Calculated properties

formula & symmetry & system & functional & calculated minimum vertical band gap [eV] \\
\hline
Ga4Cl7 & R-3m & - & LDA & 2.941 \\
HfSnGe2O8 & I-4 & -1.6% uniaxial strain along [001] & HSE06@PBE & 4.297 \\
ordered CdSe0.5Te0.5 & P3m1 & - & SCAN & 0.615 \\
ordered Sn0.25Ge0.5Si0.25O2 & C2/m & (001) plane strained biaxially by -1.5% & PBE0@PBE & 5.163 \\
half-Heusler TiCoSb & F-43m & -2% biaxial strain in the (111) plane & revPBE & 1.688 \\
corundum-type Mg4Ta2O9 & P-3c1 & +1.2% biaxial strain in the (11-20) plane & HSE06@PBE & 6.176 \\
Mo2SeTe3 & P-6m2 & -2% biaxial strain in the (0001) plane & r2SCAN & 0.729 \\
Na2SeO & P63mc & - & HSE06 & 0.980 \\